DFT results

When H2* → 2 H* on nickel/silicon-terminated NiSi(111) precovered with 6.9 chlorine atoms per square nanometre (A = 1.16 nm²) is calculated with optB88-vdW//rev-vdW-DF2 (remark: the same calculation in rev-vdW-DF2 missed its lab check on clean surfaces' barriers; the layer rearranges into a higher form than its reference, and a lower one may exist; DFT didn't follow the whole path), the E_a of the reverse step, with the products adsorbed apart as the reference is 0.55 eV.